## cubic MgO2, Na at the Mg position (Na_Mg)
r²SCAN, against HSE06's band edges results
acceptor charge transition level referenced to the VBM: 2.15 eV
distance of the deepest charge transition level from the closer band edge: 2.15 eV
defect emission peak energy: 2.76 eV
classical barrier for nonradiative carrier capture: 1.32 eV

## Be2Ge2As3P in C2, C on P's site
a hydrogen-like model (on r²SCAN's band mass) results
remark: a hydrogen-like estimate
acceptor charge transition level referenced to the VBM: 0.04 eV
distance of the deepest charge transition level from the closer band edge: 0.04 eV

## ZnGaPS in R3m, Ge at the P position (Ge_P)
r²SCAN, against HSE06's band edges results
acceptor charge transition level referenced to the VBM: 0.70 eV
distance of the deepest charge transition level from the closer band edge: 0.70 eV

## monoclinic ZnWO4, Li at the Zn position (Li_Zn)
r²SCAN, against HSE06's band edges results
acceptor charge transition level referenced to the VBM: 0.65 eV
distance of the deepest charge transition level from the closer band edge: 0.65 eV